Crystal & Space group & Case & Theory & Volume [Å³ per atom] \\
\hline
Cd$_{4}$MgZnSe$_{5}$Te & Cm & -1% isotropic strain within the (001) plane & DFT (LDA) & 27.0 \\
HfTiN$_{2}$S & I4mm & - & DFT (PBEsol) & 18.1 \\
RbNa$_{2}$AgS$_{2}$ & Pnnm & - & hybrid DFT (HSE06) & 29.3 \\
SrCa$_{2}$SnO & P4/mmm & - & MACE-MPA-0 (machine-learned potential) & 24.5 \\
GaAl6P2As5 & R3m & - & DFT (PBEsol) & 22.1 \\
SrCa$_{2}$SSe$_{2}$ & Immm & -1.2% isotropic strain within the (001) plane & DFT (r2SCAN) & 26.2 \\
ZrMg$_{2}$Ga & I4/mmm & - & HSEsol & 20.1 \\
CaSb & P6$_{3}$/mmc & - & PET-MAD-S 1.6 (machine-learned potential) & 32.3 \\